Computed values

| Crystal | Space group | System | Method | Remark | Result |
|---|---|---|---|---|---|
| otherwise clean Si₀.₅Ge₀.₅(001)(2×1) of an unrelaxed epilayer lattice-locked to silicon, −2.0% biaxial strain | - | reaction CH2* → CH* + H* (decomposition of an adsorbed fragment; the group's H moves to a surface Ge atom that is bonded to its site) bridging neighbouring atoms of two dimers in one row (Si and Si), cell cross-section 2.36 nm² parallel to the surface | r²SCAN+rVV10 | one random arrangement of the alloy; other bonds change too | change in activation barrier due to zero-point energy -0.17 eV |
| ZB gallium arsenide | - | complex of a Ga-on-As antisite and a Ga-on-As antisite, charge -1, spin 1/2, about C1 symmetry, nucleus: Ga with 3 As at 2.45 to 2.53 Å and 1 Ga at 2.54 Å, 2.54 Å from the atom with the most spin | DFT-HSE06 | sensitive to the k-mesh; rough, as it's sensitive to the k-mesh; the isotropic part lacks core polarization | A_iso(⁶⁹Ga) 107 MHz; axial hyperfine coupling constant b of ⁶⁹Ga (with A∥ = a + 2b) 12.7 MHz |
| gaseous P(NEt2)2(OH) | - | name: bis(diethylamino)(hydroxy)phosphine | binary-encounter-Bethe (BEB) theory on Hartree-Fock orbitals with an ωB97M-V threshold | not checked against measurements | total electron-impact ionization cross section at 50 eV 28.3 Å²; total electron-impact ionization cross section at 70 eV 30.3 Å²; total electron-impact ionization cross section at 100 eV 29.7 Å²; total electron-impact ionization cross section at 200 eV 23.8 Å²; total electron-impact ionization cross section at 500 eV 14.0 Å²; total electron-impact ionization cross section at 1000 eV 8.50 Å² |
| β-Si₃N₄(0001) (6.0 OH/nm², 6.0 NH/nm²) | - | C atom (bonded to 3 H and C; 2.7 Å above the adsorbate-free surface's top heavy atom) of intact adsorbed GaEt3, at a coverage of 0.67/nm² | PBEsol ΔSCF on r²SCAN+rVV10 geometries | its lab check passed, but had no case like this; the surface is metastable, as it has a lower form | C 1s core ionization energy (relative to the vacuum level of the surface with no adsorbate, calibrated using one experimental peak) 289.28 eV |
| decomposition of HI* to H* and I* on the (101̄2) surface of TaSi₂, Si-terminated and precovered with 6.5 I per nm² | - | 1.53 nm² of surface per periodic cell | harmonic transition-state theory on RPBE//rev-vdW-DF2 | the surface itself rearranges; the barrier may be too high, as the path starts above the reactants' lowest state; the layer rearranges into a higher form than its reference, and a lower one may exist; the search may have missed a lower arrangement of the layer | log10 kb (s⁻¹ per site, unit coverages) at 300 °C 7.8 |
| NbCl5 adsorbed on Si-terminated NbSi2(10-12) precovered with 6.5 CH3 per nm² | - | 1.53 nm² cell | rev-vdW-DF2 | this method missed its lab check on clean surfaces; the surface itself rearranges; includes a transfer of charge that depends on the cell, and is probably overstated; may include a further rebuilding of the surface | binding energy to the surface (negative if bound) -0.95 eV |
| (2×1)-reconstructed Si(100) surface with each dimer atom capped by one H | - | C atom (in C6H14O3V; bonded to 3 H and C; one of 4 alike) of the adsorbed product of the step Si-H* + VO(OiPr)3 → Si-VO(OiPr)2* + iPrOH, at a coverage of 0.85/nm² | PBEsol ΔSCF on r²SCAN+rVV10 geometries | its lab check passed, but had no case like this; the product may have lower forms | C 1s core ionization energy (relative to the vacuum level of the surface with no adsorbate, calibrated using one experimental peak) 289.76 eV |
| clean (100) surface of germanium with buckled dimers in a p(2×2) arrangement | - | one impact of a neutral 50 eV Ar atom, normal incidence aimed 0.78 Å from one Ge and 1.28 Å from another, these lying 3.0 Å and 4.4 Å below the top respectively, slab at 0 K, host's highest atom as depth zero with negative values above it | r²SCAN molecular dynamics | one trajectory, not a mean | depth of the incident particle at 26.7 fs 1.62 Å; depth of the incident particle at 30 fs 1.98 Å; depth of the incident particle at 89.8 fs 2.51 Å; depth of the incident particle at 218.1 fs 4.30 Å; depth of the incident particle at 419.1 fs 1.14 Å; depth of the incident particle at 608.1 fs -2.18 Å |
| B/Gd co-substituted AlN in the layered hexagonal phase, kept flat, with cation-site fractions of 4.17% and 4.17%, respectively | - | σ = 0, single SQS configuration, Al₄₄B₂Gd₂N₄₈ | DFT (LDA) | not checked against measurements | energy relative to the wurtzite-type (B4) structure 237.1 meV per formula unit |
| amorphous In-Ga oxide (In:Ga = 1:2) | - | O atom (bonded to 2 In and 1 Ga; 3.43 Å from the defect) at an O vacancy holding two H (charge 0; as two H on metals; the missing O was bonded to 1 In and 2 Ga; nearest metals Ga at 2.0 Å, Ga at 2.2 Å, In at 2.3 Å, Ga at 2.8 Å and Ga at 3.5 Å) | DFT-r2SCAN | such values missed their lab check; a learned potential made the glass | ¹⁷O C_Q 4.67 MHz; quadrupolar asymmetry 0.33 |
| HfSiO4 | I41/amd | F on O's site next to P on Si's site, charge 0, atom: Hf with 7 O at 2.10 to 2.26 Å and 1 F at 2.20 Å, 2.2 Å from the defect | PBEsol ΔSCF on r²SCAN geometries | such values missed their lab check, which had only other elements; the frozen core may make Hf's shifts 10 to 20% too large | ΔBE(Hf 4f) vs. defect-free bulk 0.10 eV |
| Ti substituting for Si at the (111) twin boundary in MnP-type NiSi | - | 0.88 solute atoms per nm² | DFT-r2SCAN | not checked against measurements | segregation energy at the most favorable site relative to the corresponding bulk NiSi site, negative if segregating -0.43 eV |
| Ga₂O₃ (amorphous) | - | O atom (neighbours Ga at 1.87 Å (which has 4 O), Ga at 1.91 Å (4 O), Ga at 1.92 Å (3 O); 3.22 Å from the defect) at an O vacancy (charge 0; the missing O was bonded to 3 Ga; nearest metals Ga at 1.4 Å, Ga at 1.7 Å, Ga at 2.5 Å, Ga at 3.3 Å and Ga at 3.4 Å) | r²SCAN with half a core hole | such values missed their lab check; a learned potential made the glass | shift in the O K-edge absorption threshold with respect to the same atom without the defect -0.83 eV; O K-edge NEXAFS centroid shift referenced to the same atom without the defect -0.06 eV |
| interstitially incorporated Ru in amorphous Ru₅₀Ti₅₀ | - | inserted into the largest voids, then relaxed, average over sites | PBEsol on r²SCAN geometries | the same calculation in r2SCAN missed its lab check; a learned potential made the glass; the glass settled further at some sites; some hops end in hardly any well; single hops understate the barrier to diffusion | lowest barrier for a single hop 1.13 eV |
| peracetic acid oxidation of the Ge–Ge bond of the Ge model cluster Ge(OH)F₂–GeH₃ in water | - | 3 additional explicit water molecules, 1 M etchant, stepwise oxidation | ωB97M-V/C-PCM//B3LYP-D4 | this method missed its lab check; in ωB97M-V/SMD it lies below a neighboring minimum, so is no barrier from that side | relative Gibbs energy of TS2 (hydrogen transfer, 25 °C, separated reactants as zero) 44.5 kJ/mol |
| ZnTe | F-43m | Cl on Te's site at the Zn core of the 30° Shockley partial, Burgers vector 1/6⟨112⟩, line along ⟨110⟩, glide plane (111), core structure: glide set, unreconstructed, one defect per 17.3 Å of line | HSE06 on r²SCAN geometries | not checked against measurements; includes the potential of a charged line, which depends on the cell | charge transition level ε(+1/-1) at the dislocation core, relative to the bulk VBM 0.96 eV |
| GaAl3P4 | P-43m | Si on Al's site, an ordered alloy | r²SCAN with HSE06 band edges + a hydrogenic model with r²SCAN's band mass | this method missed its lab check | donor level (0/+) above Ev 2.16 eV; donor level (0/+) below Ec 0.15 eV |
| otherwise H-terminated 3C-SiC(001)-(2×1) surface | - | reaction SiHCl(g) → SiHCl* (addition to dangling bonds; the Si atom bridges the two sites) at the two atoms of one dimer (bare Si and bare Si), cell cross-section 1.52 nm² parallel to the surface | r²SCAN+rVV10 | not checked against measurements; other bonds change too; the product isn't quite the equation's | product energy referenced to the separated reactants -3.60 eV |
| hydroxylated rutile SnO₂(110) slab, 4.7 terminal OH and 4.7 μ-OH per nm² | - | surface O atom (bonded to 2 Sn, and to In of the adsorbate; 0.7 Å below the adsorbate-free surface's top heavy atom) beside the adsorbed product of the step O-H* + InMe3 → O-InMe2* + CH4, at a coverage of 0.78/nm² | r²SCAN+rVV10 | the product may have lower forms | shortest O-Sn bond distance 2.04 Å; d_max(O–Sn) 2.05 Å; surface–adsorbate O–In bond length 2.17 Å |
| hexagonal lanthanum oxide | No. 164 | Ge-on-La substitution, N↑ − N↓ equivalent to 0 μB at q = -1 and 1 μB at q = -2 | HISS | one charge is never the lowest (negative U); from an extrapolated curve; such values missed their lab check | relaxation energy in charge state -2, from the equilibrium geometry of charge state -1 2.11 eV |
| substrate-free Hf₀.₅Zr₀.₅O₂ film with a thickness of 10 cation layers, cut parallel to the (111) plane of the polar Pca21 crystal | - | c as the polar axis, Hf and Zr alternating plane by plane, 45 Å² slab cell with 1 × (F replacing O on its negative face plus F⁻ added on its positive face) | PBEsol on r²SCAN+rVV10 geometries | not checked against measurements | γ_surf (mean of both faces, relative to the crystal and free HF and H2O at 0 K) 0.81 J/m^2; ΔE vs. bulk m-phase (P21/c) and free HF and H₂O at 0 K 170.3 meV per cation; total energy of the corresponding bulk phase relative to the bulk m-phase (P21/c) 55.2 meV per cation; reaction energy per pair of surface charges added to the bare film, consuming HF and releasing H₂O (negative = favorable) -3.883 eV; vacuum level step across the film (positive-polarization side minus negative-polarization side) 0.73 eV |
| SiO2 on relaxed Si0.75Ge0.25(001) | - | O atom (bonded to 2 Si at 1.63 to 1.67 Å with an angle of 116°; 3.1 Å from the defect's centre; 0.4 Å into the amorphous SiO2 from the interface) at a Ge dangling bond (backed by two Si and one Ge) (charge +1; 1.8 Å into the Si0.75Ge0.25 from the interface) in a stack | HSE06 ΔSCF | atoms' shifts narrowly missed their lab check; one small model of the interface; the alloy is an ordered stand-in | EB(O 1s, with defect) − EB(O 1s, same atom without defect) 0.52 eV |
| gas-phase insertion SiH(N(CH3)2)3 + SiF2 → CH3N(CH3)Si(N(CH3)2)(SiHF2)N(CH3)CH3 | - | - | transition-state theory with Eckart tunneling on ωB97M-V//ωB97X-D3(BJ) | this method missed its lab check on rates; may be far slower at low pressure | decadic logarithm of the fraction of reactive collisions in the infinite-pressure limit at 100 °C -17.4; decadic logarithm of the fraction of reactive collisions in the infinite-pressure limit at 200 °C -14.9; decadic logarithm of the fraction of reactive collisions in the infinite-pressure limit at 300 °C -13.2; decadic logarithm of the fraction of reactive collisions in the infinite-pressure limit at 400 °C -12.0 |
| the reactant complex of the gas-phase insertion MoI4 + SiH2 → Mo(SiH2I)I3 | - | triplet | ωB97X-D3(BJ) | - | Mo-I bond length (bond that breaks during the reaction) 2.62 Å; MBO of the Mo–I bond that breaks in the reaction 0.90; Mo–Si distance (bond formed in the reaction) 3.08 Å; Mayer bond order for the molybdenum–silicon bond established in the course of the reaction 0.28; Si–I distance (bond formed in the reaction) 2.63 Å; Mayer bond order for the silicon–iodine bond established in the course of the reaction 0.70 |
| biaxially strained (−3.0%) clean Si(001)-(2×1) | - | reaction Bi (adatom) + Si (top layer) → Bi (top layer) + Si (adatom) (an adatom's exchange into the top layer), cell cross-section 2.22 nm² parallel to the surface | HSE06-D3(BJ)//r²SCAN+rVV10 | not checked against measurements | energy of reaction -0.01 eV; reaction energy to the product at the most stable site found -0.22 eV |
| Ru (ruthenium) | No. 194 | pair of hydrogen and nitrogen interstitials, 96-site supercell, pair separation 3.51 Å, 1 common host neighbor, H coordinated by 6 Ru and N by 6 Ru | DFT-r2SCAN | - | change in total relaxation volume on association of the two defects 0.0 Å³; max. displacement of a matrix atom 0.13 Å; QTAIM atomic charge q(H) -0.20 e; nearest H–Ru separation 1.90 Å; QTAIM atomic charge q(N) -1.09 e; nearest N–Ru separation 2.00 Å |
| the reaction Ru(acac)2(CO)2* → Ru(acac)2(CO)* + CO* on Al-terminated RuAl(100) precovered with 11.2 H per nm² | - | 1.61 nm² cell, acac: acetylacetonate | harmonic transition-state theory on r²SCAN+rVV10//rev-vdW-DF2 | the same calculation in rev-vdW-DF2 missed its lab check on clean surfaces' barriers; any barrier to entering the layer is left out; may be too fast, as any rise to the separated fragments isn't counted | common logarithm of the reaction probability per surface collision from the gas phase at 300 °C, layer blocking not included 0.0 |
| uncovered (111) face of iridium | - | Si atom (in a molecule with no bond to the surface; bonded to 3 H and N) of intact adsorbed SiH3(NiPr2), at a coverage of 0.98/nm² | r²SCAN ΔSCF on r²SCAN+rVV10 geometries | not checked against measurements; at best metastable, as a reacted form is lower | initial-state part of the Si 2p3/2 shift (relative to Si bonded to 3 H and N in gaseous SiH3(NiPr2), after adding the adsorbate-free surface's work function) 0.72 eV |
| InGaZnO₄ quenched into the amorphous state at 3 K ps⁻¹ | - | O atom (bonded to 2 In and 1 Ga; 2.79 Å from the defect) at an O vacancy (charge 0; the missing O was bonded to 2 In and 1 Ga; nearest metals In at 1.4 Å, In at 2.3 Å, Ga at 2.4 Å, In at 3.1 Å and Zn at 3.2 Å) | DFT-r2SCAN | not checked against measurements; a learned potential made the glass; with the core hole its sign may differ | O 1s XPS binding energy shift (initial-state approximation) referenced to the mean of all O sites in the defect-free film 0.04 eV; initial-state O 1s core-level shift (CLS) from the same atom's binding energy in the pristine structure 0.27 eV |
| diamond (carbon) | - | complex of a substitutional Sn atom and a substitutional Mg atom, charge 0, atom: Mg with 9 C at 1.84 to 2.07 Å and 1 Sn at 2.26 Å, part of the defect | r²SCAN ΔSCF | such values missed their lab check, which had only other elements; one k-point can split like atoms by about 0.3 eV; the frozen core may make Mg's shifts 10 to 20% too large | ΔEB(Mg 2p) relative to Mg_C (q = -2) 4.96 eV; initial-state Mg 2p binding-energy shift with respect to the Mg_C defect with charge -2 4.88 eV; final-state component of the Mg 2p CLS (vs. Mg_C with q = -2) 0.08 eV |
| hydroxylated monoclinic HfO2(-111), with 2.3 terminal OH and 2.3 bridging OH per nm², after 3.1 exchanges per nm² of OH for Cl | - | one impact of a neutral 25 eV Ar atom, incident along the normal, on a line that passes 0.33 Å from Hf 1.4 Å below the top and 1.66 Å from O 0.9 Å below the top, slab at 0 K | r²SCAN molecular dynamics | one trajectory, not a mean | end-of-run kinetic energy of the non-escaping atoms at t = 262 fs 5.80 eV; final potential energy gain after 262 fs 5.60 eV; cumulative energy removed by heat-bath damping at the end of the run (t = 262 fs) 2.41 eV |
| Co growth on Co(0001) by thermal ALD with Co(iPr-amd)2 and O₂ pulses, in that order | - | doses: 10 Pa for 2 s then 100 Pa for 10 s, with 5 s purges, iPr-amd: N,N'-diisopropylacetamidinate | a mean-field microkinetic model on rev-vdW-DF2 (worse than guessing on published processes) | this model missed its lab check; the growth of metal is probably false, as such processes give oxides; may miss an oxide, with no Hubbard U; the precursor already loosens a ligand as it lands; the model has no sink for the precursor's carbon, so any that stays limits growth; saturation is unsure, as dense layers rebuild the surface; rests on which adsorbates are assumed to crowd each other; the precursor may go on decomposing, so the real window may end far lower; the film may be impure | ALD window lower temperature limit, 50–400 °C scan 350 °C |